Computed values

a-InGaZnO4, one Ne atom, at one cell's bottleneck, in a ring of 1 Ga, 1 In, 2 Zn and 4 O atoms, centred 1.48 Å from the nearest atom of the undisturbed glass, closest contact Ne to O 2.21 Å by PBE0-D3(BJ) on r²SCAN+rVV10 geometries (remark: not checked against measurements; a learned potential made the glass; bonds of the glass change) => permeation activation energy EP (maximum along the most favorable pathway through the glass, measured from the free gas) 2.55 eV, activation energy for diffusion, from the most stable site to the top of the easiest path through the glass 2.37 eV
amorphous Al3O3N, one N2 molecule, at one cell's bottleneck, in a ring of 6 Al, 1 N and 5 O atoms, centred 0.91 Å from the nearest atom of the undisturbed glass, closest contact N to Al 2.17 Å by PBE0-D3(BJ) on r²SCAN+rVV10 geometries (remark: not checked against measurements; a learned potential made the glass; bonds of the glass change; for the intact gas, which may also react with the glass) => permeation activation energy EP (maximum along the most favorable pathway through the glass, measured from the free gas) 4.81 eV, activation energy for diffusion, from the most stable site to the top of the easiest path through the glass 3.01 eV
a-TiSi2O6, one N2 molecule, at one cell's bottleneck, in a ring of 3 Ti, 4 Si and 7 O atoms, centred 2.21 Å from the nearest atom of the undisturbed glass, closest contact N to O 2.49 Å by rev-vdW-DF2 on r²SCAN+rVV10 geometries (remark: not checked against measurements; a learned potential made the glass) => permeation activation energy EP (maximum along the most favorable pathway through the glass, measured from the free gas) 1.36 eV, activation energy for diffusion, from the most stable site to the top of the easiest path through the glass 1.46 eV
a-Zr2Al2O7, one H2 molecule by r²SCAN+rVV10 (remark: not checked against measurements; a learned potential made the glass; for the intact gas, which may also react with the glass; in some cells one of the path's saddles is unconfirmed, so the barrier may be too low, or a lower path may be missing, or the gas reacts beyond the saddle, or the gas only turns or shifts at the saddle) => median permeation barrier over 5 cells (highest point on the lowest-barrier path through the glass, relative to the free gas) 2.25 eV, zero-point-corrected permeation barrier (maximum along the most favorable pathway through the glass, referenced to the isolated gas-phase species, median of 5 simulation cells) 2.46 eV, energy barrier for diffusion along the easiest path through the glass (highest point minus lowest-energy site, median of 5 supercells) 2.05 eV, median ZPE-corrected diffusion barrier over 5 cells, from the most stable site to the highest point of the easiest path through the amorphous network 2.07 eV
amorphous HfO2, one triplet O2 molecule by r²SCAN+rVV10 (remark: not checked against measurements; a learned potential made the glass; the search can miss sites where the gas takes an electron or reacts; for the intact gas, which may also react with the glass; may be too low, as a cell with no path isn't counted; in some cells the gas only turns or shifts at the saddle, or the gas is partly an ion, which semilocal DFT favours, or some of the gas's spin passes to the glass, or a lower path may be missing, or the top is approximate, as no saddle converged) => median permeation barrier over 4 cells (highest point on the lowest-barrier path through the glass, relative to the free gas) 3.48 eV, zero-point-corrected permeation barrier (maximum along the most favorable pathway through the glass, referenced to the isolated gas-phase species, median of 4 simulation cells) 3.53 eV, energy barrier for diffusion along the easiest path through the glass (highest point minus lowest-energy site, median of 4 supercells) 2.48 eV, median ZPE-corrected diffusion barrier over 4 cells, from the most stable site to the highest point of the easiest path through the amorphous network 2.48 eV
amorphous Sc2O3, one H2 molecule, at one cell's bottleneck, in a ring of 3 Sc and 3 O atoms, centred 1.8 Å from the nearest atom of the undisturbed glass, closest contact H to Sc 1.94 Å by r²SCAN+rVV10 (remark: not checked against measurements; a learned potential made the glass; for the intact gas, which may also react with the glass) => permeation activation energy EP (maximum along the most favorable pathway through the glass, measured from the free gas) 1.91 eV, activation energy for diffusion, from the most stable site to the top of the easiest path through the glass 1.81 eV, ZPVE contribution to the permeation energy barrier 0.26 eV
a-As2Se3, one CH4 molecule, at one cell's bottleneck, in a ring of 6 As and 5 Se atoms, centred 2.08 Å from the nearest atom of the undisturbed glass, closest contact H to As 2.60 Å by PBE0-D3(BJ) on r²SCAN+rVV10 geometries (remark: not checked against measurements; a learned potential made the glass; one of the path's saddles is unconfirmed, so the barrier may be too low; a lower path may be missing) => permeation activation energy EP (maximum along the most favorable pathway through the glass, measured from the free gas) 1.11 eV, activation energy for diffusion, from the most stable site to the top of the easiest path through the glass 1.24 eV